Formula; Symmetry; Case; Theory; Remark; Result
SiO2; P41212, #92; low cristobalite, [001] uniaxial tensile loading, transverse and shear stresses relaxed; r²SCAN; past the first instability in r2SCAN; "volume change at 30% tensile strain 22.9 %; volume change at 32.5% tensile strain 23.4 %; volume change at 35% tensile strain 24.2 %; volume change at 37.5% tensile strain 24.8 %; volume change at 40% tensile strain 25.7 %; volume change at 42.5% tensile strain 26.6 %"
amorphous SiOCN with 11% H (modelled as Si40O40N18C10H14); -; reaction Si-C + HCl → Si-Cl + H-C of one molecule with one Si-C bond, mean over 3 typical bonds; PBE0-D3(BJ) on r2SCAN+rVV10 geometries; "the same calculation in r2SCAN+rVV10 missed its lab check on reaction energies; the glass is a bond-switching model; many such bonds gave no path"; energy of the product minus that of the free molecule plus the empty glass -0.27 eV